DFT results

With DFT-PBEsol, we obtain for the Mn-Fe-Pd-Co compound MnFe4PdCo2 [Pmmm] a net moment of 2.08 μB/atom.

With vdW-DF2, we obtain for Cr3MnSe8 (chromium manganese selenide) [R-3m] (-3% equibiaxial strain in (0001)) a net moment of 0.80 μB/atom.

With DFT-PBEsol, we obtain for Fe2P2O7 [C2/m] (+1% strain applied along the [010] axis) a net moment of 0.73 μB/atom.

Calculations on the Mn-Co-Ni compound MnCo2Ni [I-4m2] with DFT (LDA) yield a net moment of 0.76 μB/atom.

Calculations on Au3RuF7 [Imm2] with DFT-PBEsol yield a net moment of 0.22 μB/atom.

Calculations on Ti4Ag3AuCd8 [I4/mmm] with DFT-PBEsol yield a net moment of 0.31 μB/atom.

Calculations on the Fe-Al compound Fe5Al3 [Im-3m] with DFT-HSE06 yield a net moment of 1.61 μB/atom.

Calculations on MoK2OCl5 [I4mm] with WC yield a net moment of 0.11 μB/atom.

With DFT-PBEsol, we obtain for MnAu6Li [C2/m] (on the lattice of MnAu6Zn) a net moment of 0.55 μB/atom.

With HSE06+D3(BJ), we obtain for Pt3V2S6Se4 [P3m1] (constrained to the Nb2Pt3S6Se4 lattice) a net moment of 0.14 μB/atom.

With DFT-r2SCAN, we obtain for the Hf-Mn-Rh-Fe compound HfMnRhFe [F-43m] a net moment of 1.35 μB/atom.

Calculations on ZnRuLaSr3O8 [Amm2] (+0.8% equibiaxial strain in (100)) with DFT-PBEsol yield a net moment of 0.21 μB/atom.